Simulation summary

When F⁻-assisted Ge–Si bond oxidation by H2O2 in water for the Ge(SiH3)3-SiH3 cluster model of SiGe (microsolvated by 3 additional waters, 1 M etchant with its components preassociated, oxidation via a stepwise route) is calculated with ωB97M-V/SMD//B3LYP-D4 (remark: this method missed its lab check), the ΔG_RC relative to isolated reactants (T = 25 °C) is 21.5 kJ/mol, the ΔG_TS1 relative to the sum of the isolated reactants (Si–F bond making, T = 25 °C) is 54.4 kJ/mol, the ΔG of the pre-cleavage intermediate measured from the separated reactants at 25 °C is 28.9 kJ/mol, the Gibbs energy of the second transition state relative to the separated reactants (Ge-O forms, Si-O forms, Ge-Si breaks and O-O breaks, 25 °C) is 83.7 kJ/mol and the product-complex free energy at 25 °C, referenced to the free reactants is -371.5 kJ/mol.